1. cubic TaC(100) on top of rhombohedral MgPdF6(21-3-2): r²SCAN+rVV10 with HSE06 band edges (remark: this method failed a lab check: a barrier's change between two metals on one substrate) electron barrier height 0.556 eV, hole barrier height 3.68 eV
2. I4/mcm CuAl2(101) on I-42m Cu2CdSnTe4(103): r²SCAN+rVV10 with HSE06 band edges (remark: this method failed a lab check: a barrier's change between two metals on one substrate) electron barrier height 0.218 eV, hole barrier height 0.294 eV
3. Zr(0001) deposited on YF3(001): r²SCAN+rVV10 with HSE06 band edges electron barrier height 3.16 eV
4. Cu/CdSe(10-10) Schottky junction: r²SCAN with HSE06 band edges (remark: this method failed a lab check: a barrier's change between two contacts on one III–V crystal; this method failed a lab check: a barrier's change between two nitrides or other such compounds on Si or Ge) electron barrier height -0.0121 eV, hole barrier height 1.43 eV [experiment: Cu on CdSe: Schottky barrier for electrons 0.33 eV (298 K, vacuum-cleaved surface, photoresponse)]
5. orthorhombic NiGe(101) on top of rhombohedral Ag3AsS3(11-20): r²SCAN+rVV10 with HSE06 band edges (remark: this method failed a lab check: a barrier's change between two metals on one substrate) electron barrier height 1.24 eV, hole barrier height 0.538 eV
6. P4/mmm FePt(001) on F-43m TiPtGe(100): r²SCAN+rVV10 with HSE06 band edges (remark: this method failed a lab check: a barrier's change between two metals on one substrate) electron barrier height 0.976 eV, hole barrier height 0.529 eV
7. WC/CdTe(001) Schottky junction: r²SCAN with HSE06 band edges (remark: this method failed a lab check: a barrier's change between two contacts on one III–V crystal; this method failed a lab check: a barrier's change between two nitrides or other such compounds on Si or Ge) electron barrier height 0.483 eV, hole barrier height 0.760 eV
8. hexagonal Yb3Si5(10-10) on top of tetragonal La2O2Te(101): r²SCAN+rVV10 with HSE06 band edges (remark: this method failed a lab check: a barrier's change between two metals on one substrate) electron barrier height 1.62 eV, hole barrier height 0.996 eV
9. cubic Pd(110) on top of orthorhombic Sb2S3(100): r²SCAN+rVV10 with HSE06 band edges (remark: this method failed a lab check: a barrier's change between two metals on one substrate) electron barrier height 0.697 eV, hole barrier height 1.09 eV
10. Y/CdZnTe2(110) Schottky junction: r²SCAN with HSE06 band edges (remark: this method failed a lab check: a barrier's change between two contacts on one III–V crystal; this method failed a lab check: a barrier's change between two nitrides or other such compounds on Si or Ge) electron barrier height 0.0902 eV, hole barrier height 1.39 eV
11. Pm-3m TiRu(100) on Fm-3m K2PtCl6(100): r²SCAN+rVV10 with HSE06 band edges (remark: this method failed a lab check: a barrier's change between two metals on one substrate) electron barrier height 0.200 eV, hole barrier height 2.72 eV
12. orthorhombic PtSi(101) on top of cubic LaAlO3(110): r²SCAN+rVV10 with HSE06 band edges (remark: this method failed a lab check: a barrier's change between two metals on one substrate) electron barrier height 1.20 eV, hole barrier height 3.67 eV
13. hexagonal YSi2(11-20) on top of orthorhombic Cu2ZnSiS4(010): r²SCAN+rVV10 with HSE06 band edges (remark: this method failed a lab check: a barrier's change between two metals on one substrate) electron barrier height 1.06 eV, hole barrier height 1.64 eV
14. cubic Rh(111) on top of orthorhombic BaSiO3(001): r²SCAN+rVV10 with HSE06 band edges (remark: this method failed a lab check: a barrier's change between two metals on one substrate) electron barrier height 3.03 eV, hole barrier height 3.43 eV
15. cubic ThSe(100) on top of orthorhombic MgTe2O5(010): r²SCAN+rVV10 with HSE06 band edges (remark: this method failed a lab check: a barrier's change between two metals on one substrate) electron barrier height 1.09 eV, hole barrier height 2.18 eV
16. Sc(0001)/PtSe2 monolayer: r²SCAN+rVV10 with HSE06 band edges (remark: the sheet didn't stay whole; this method failed a lab check: a barrier's change between two contacts, against spectra) electron barrier height 1.46 eV, hole barrier height 0.284 eV